DFT results

With LDA, we obtain for a 2D sheet of HfSTe [No. 156] (layer count 4) (remark: doubtful) an E_vac − EF of 4.9 eV.
Calculations on Y2Ni2BiSb [R3m] with PET-OMat-S (machine-learned potential) yield a bulk modulus B of 83 GPa.
Calculations on a 2D sheet of W3S5Se [No. 8] (layer count 2) with r2SCAN+D3(BJ) (remark: doubtful) yield a VBM depth below vacuum of 5.1 eV.
Calculations on a (100)-oriented surface of GaIn2P3 [No. 44] (t_film = 6.0 Å) with HSE06@PBE yield a VBM depth below vacuum of 5.6 eV.
Calculations on a (110) slab of IrRu (~8 Å thick ({100} of the parent cubic lattice), outermost Ir replaced by Ni) with PBEsol yield an E_vac − EF of 4.9 eV.
With PBE, we obtain for a neutral Ta-on-Cu antisite in Ta2CuAl [Pmmm] (32-atom cell, from the pure elements) (remark: doubtful: it includes the strain energy of another functional's geometry) a defect formation energy of 0.5 eV.
With r²SCAN, we obtain for a neutral Ge vacancy (site 2 of 2) in HfZrGe2O8 [C2] (24-atom cell) a mean radial shift ⟨Δr⟩ of the defect's first neighbours (negative if inward) of 0.128 Å and a largest displacement magnitude among host-lattice atoms of 0.138 Å.
Calculations on LiVO2 [R-3m] with AM05 yield a formation energy per atom of -2.3 eV/atom.